Calculated properties

- Si(100)-(2×1), with one H on each dimer atom, etch step (*Si)SiF3 + HCl(g) → *SiH + SiClF3(g) (HCl breaking the last Si-Si back bond; once the site has reacted with 2 HF), 1.18 nm² cell: rev-vdW-DF2//r²SCAN+rVV10 (remark: not checked against measurements) adsorption energy before reaction (negative if bound) -0.17 eV, reaction energy (from the separated reactants to the separated products, at the best site found) -0.86 eV
- α-cristobalite SiO2(101) with 4.9 single silanols per nm², etch step (*CH2)SiF2(CH3) + H2O(g) → *CH3 + SiF2(CH3)(OH)(g) (H2O breaking the last Si-C back bond), 1.63 nm² cell: HSE06-D3(BJ)//r²SCAN+rVV10 with a ωB97M-V cluster correction (remark: not checked against measurements) adsorption energy before reaction (negative if bound) -0.70 eV, reaction energy (from the separated reactants to the separated products) -0.64 eV, reaction energy (from the separated reactants to the adsorbed products, before desorption) -1.08 eV, desorption energy of the gaseous product 0.44 eV